DFT results

Compound  Case  Theory  Remark  Result
Sn atom occupying an Zr site in amorphous Ni50Zr50  site-averaged  RPBE on r2SCAN geometries  not checked against measurements; a learned potential made the glass; only 2 sites gave a value; sites were chosen for an easy hop of the host's atom  defect-pair binding energy with a neighbouring V_Zr (positive: attractive, negative: repulsive) 0.04 eV; E_m (hop into adjacent Zr vacancy) 0.26 eV
Be atom occupying an Zr site in amorphous Zr41Si11N48  site-averaged  RPBE on r2SCAN geometries  not checked against measurements; a learned potential made the glass; only 1 site gave a value; sites were chosen for an easy hop of the host's atom  defect-pair binding energy with a neighbouring V_Zr (positive: attractive, negative: repulsive) -0.49 eV; ΔQ relative to Zr self-diffusion (ΔE_m − E_b, vacancy mechanism, E_b > 0 for attraction) -0.50 eV